DFT results

regular Al-O bond near the interface of Al2O3 on Al0.25Ga0.75N(0001), 1.6 Å into the amorphous Al2O3 from interface 1, the Ga face, (0001), of Al0.25Ga0.75N against Al2O3, total charge 0, reaction: among the atoms of Al-O + H2O, a step that breaks Ga-O, O-Al, O-Al, Al-O and O-H and forms Ga-O, Al-O, O-H, O-Al, Al-O, Al-O and Al-O by RPBE (remark: one path at one site in one model; not checked against measurements) -> energy of the initial state relative to the neutral site alone and H2O in the gas 2.40 eV, energy of the final state relative to the neutral site alone and H2O in the gas 1.73 eV